Computed values

crystal, space group, functional, result
Sr2PbMnO6, P21/c, r²SCAN+U, per-atom electron population of the occupied Pb(6s) states 0.9; normalized first moment of the occupied Pb 6s projected density of states about the VBM -7.27 eV; per-atom electron population of the occupied Pb(6p) states 0.9; normalized first moment of the occupied Pb 6p projected density of states about the VBM -3.52 eV; per-atom electron population of the occupied Mn(3d) states 4.8; normalized first moment of the occupied Mn 3d projected density of states about the VBM -3.45 eV
AgY₃O₆, P1̄, r²SCAN, per-atom electron population of the occupied Ag(4d) states 9.1; normalized first moment of the occupied Ag 4d projected density of states about the VBM -4.12 eV; per-atom electron population of the occupied Y(4d) states 1.2; normalized first moment of the occupied Y 4d projected density of states about the VBM -2.21 eV; per-atom electron population of the occupied O(2p) states 4.9; normalized first moment of the occupied O 2p projected density of states about the VBM -1.68 eV
Np₃TlRb₄Se₈, R3̄m, r²SCAN+rVV10, per-atom electron population of the occupied Rb(4p) states 6.0; Rb 4p-band center vs. E_F (occupied states) -11.39 eV; per-atom electron population of the occupied Tl(6s) states 1.7; Tl 6s-band center vs. E_F (occupied states) -4.45 eV; per-atom electron population of the occupied Tl(6p) states 1.2; per-atom electron population of the occupied Np(6d) states 2.0
Ga₃Rh₄Ni, Pmmm, r²SCAN, per-atom electron population of the occupied Ni(3d) states 8.6; Ni 3d-band center vs. E_F (occupied states) -2.18 eV; per-atom electron population of the occupied Rh(4d) states 8.4; Rh 4d-band center vs. E_F (occupied states) -2.93 eV; per-atom electron population of the occupied Ga(4s) states 1.0; Ga 4s-band center vs. E_F (occupied states) -7.93 eV